DFT (PBEsol) run on Au3Cu3Sn2 [Amm2, #38], ε_[010] = -4.5%, uniaxial finished: DOS near EF (about ±0.2 eV) = 0.266 states/eV per atom, energy relative to the unstrained structure = 6.247 meV/atom, uniaxial stress σ (positive in tension) = -2.701 GPa